First-principles data

Task: estimate the HSE06 on r²SCAN geometries result for an H atom (neighbours Zn at 1.69 Å (which has 4 O), Ga at 2.18 Å (4 O); nearest O at 2.23 and 2.27 Å) at interstitial H (charge 0; as H on metal; nearest metals Zn at 1.7 Å, Ga at 2.2 Å, Zn at 2.8 Å, Ga at 2.8 Å and Ga at 3.0 Å) in a-InGaZnO4 (remark: a learned potential made the glass; this form is never the stable one in HSE06).
Answer: site-projected s spin magnetisation (PAW sphere) 0.229 electrons